- La2MgRu2 (C2/c, No. 15): r2SCAN elastic stiffness C46 3.0 GPa